Calculated properties

PBE predicts that α-Si₃N₄ ((11-20) in-plane biaxial strain of +2.4%) has an electron effective mass m* of 0.42 m0. In the lab, Si3N4 (amorphous) shows an electron mass of 0.5 m_e (film, approximate value).

r2SCAN gives HfWO5 (Pm) (+2.4% shear strain between [010] and [001]) an electron effective mass m* of 0.76 m0.

LDA gives La2 O6 Pb1 Ti1 (R-3, No. 148) (remark: doubtful) an electron effective mass m* of 3.74 m0.

PBEsol gives Cs2 Li1 O4 V1 (Cmc2₁, No. 36) ((001) in-plane biaxial strain of -2%) an electron effective mass m* of 3.49 m0.

revPBE+D3(BJ) gives paraelectric CsH₂PO₄ ((001) in-plane biaxial strain of -1.5%) an electron effective mass m* of 0.47 m0.

AM05 predicts that Na2 Nb1 O6 Ta1 (R3, No. 146) ((0001) in-plane biaxial strain of +1%) has an electron effective mass m* of 0.69 m0.

rev-vdW-DF2 predicts that Ge1 O1 (Cmc2₁, No. 36) has an electron effective mass m* of 0.39 m0.

LDA predicts that Br6 Cs2 Pb1 Sn1 (Fm-3m, No. 225) (uniaxial strain ∥ [001]: -0.8%) (remark: doubtful: the result may have an error that comes from the set-up or the analysis) has an electron effective mass m* of 0.10 m0.

PBEsol predicts that Ge2 N4 Si1 (Cc, No. 9) (uniaxial strain ∥ [010]: -1%) has an electron effective mass m* of 0.31 m0.

PBE predicts that a nanosheet of Bi1 Sb1 Se3 has an electron effective mass m* of 0.11 m0.

PBE+D3(BJ) gives Mo3 S3 Se5 W1 (P3m1, No. 156) (ε_biax = +2.4% in the (0001) plane, all other strains zero) an electron effective mass m* of 0.78 m0.

LDA predicts that Ga3 In2 N5 (C2, No. 5) (uniaxial strain ∥ [010]: -2%) has an electron effective mass m* of 0.08 m0.

r2SCAN predicts that Al3 In2 N6 Sc1 (P3m1, No. 156) has an electron effective mass m* of 0.27 m0.

PBEsol gives Al1 Ga3 N6 Y2 (P3m1, No. 156) an electron effective mass m* of 0.34 m0.

GFN1-xTB (tight binding) gives Ge3 Si7 (Cm, No. 8) (ε_biax = +2% in the (100) plane, all other strains zero) (remark: doubtful) an electron effective mass m* of 0.34 m0.

PBE gives Hf1 O9 Sr3 Zr2 (P4/mmm, No. 123) an electron effective mass m* of 0.51 m0.